{"compound": "InGa2AlSbAs3", "space_group": "Cm", "method": "HSEsol", "remark": "doubtful: it includes the strain energy of another functional's geometry", "ΔH_mix relative to InGa₂AlSb₄ (Cm) and InGa₂AlAs₄ (Cm) [meV/atom]": 4.792}
{"compound": "AlGa₂InSb₂As₂", "space_group": "No. 8", "method": "HSEsol", "remark": "doubtful: it includes the strain energy of another functional's geometry", "ΔH_mix relative to InGa₂AlSb₄ (Cm) and InGa₂AlAs₄ (Cm) [meV/atom]": 22.72}